DFT results

Formula; Functional; Nearest-neighbour distance to Ag at the saddle point for the most facile hop [Å]; Height above the topmost atom of the clean surface at the saddle point of the lowest-barrier hop [Å]; QTAIM (Bader) charge at the saddle point of the lowest-barrier hop [e]; abs(ms) of the adatom from Hirshfeld partitioning, saddle point of the lowest-barrier hop [Bohr magnetons]
F adatom on Ag(110); r²SCAN+rVV10; 2.35; 0.91; -0.75; 0.00